Simulation summary

Q: What does r2SCAN give for an O atom (bonded to 2 In and 2 Zn; 3.62 Å from the defect) at interstitial H (charge -1; as a hydroxyl; nearest metals Zn at 2.4 Å, Zn at 2.6 Å, In at 2.8 Å, Zn at 3.2 Å and In at 3.3 Å) in reduced-density amorphous InGaZnO₄ (ρ = 5.53 g cm⁻³) (remark: not checked against measurements; a learned potential made the glass; metals trap two of the electrons, and in HSE06 such forms are almost never as stable as charge +1; without the cell's charged background, about 0.2 eV higher per unit of positive charge; with the core hole its sign may differ)?
A: The O 1s BE shift (initial state only) vs. mean O BE of the defect-free film is 0.23 eV and the initial-state oxygen 1s core-electron binding energy minus that of the same atom without the defect is 0.01 eV.

Task: estimate the r2SCAN result for an O atom (neighbours Zn at 2.01 Å (which has 4 O), In at 2.12 Å (5 O), In at 2.24 Å (5 O)) in amorphous In-Zn-O with In:Zn = 1:1 (no defects, quench #1) (remark: not checked against measurements; a learned potential made the glass).
Answer: O 1s BE shift (initial state only) vs. mean O BE of the defect-free film 0.15 eV

Task: estimate the r2SCAN result for an O atom (bonded to 2 Ga and 1 Zn; 2.28 Å from the defect) at interstitial H (charge -1; as a hydroxyl; nearest metals Zn at 2.5 Å, In at 2.6 Å, Zn at 2.6 Å, Zn at 2.9 Å and Zn at 3.0 Å) in non-crystalline In–Ga–Zn oxide with [In]:[Ga]:[Zn] = 1:1:2 (remark: not checked against measurements; a learned potential made the glass; it may ionize in a larger cell; metals trap two of the electrons, and in HSE06 such forms are almost never as stable as charge +1; includes a lasting rearrangement of the glass; without the cell's charged background, about 0.2 eV higher per unit of positive charge; with the core hole its sign may differ).
Answer: O 1s BE shift (initial state only) vs. mean O BE of the defect-free film 0.25 eV and initial-state oxygen 1s core-electron binding energy minus that of the same atom without the defect 0.12 eV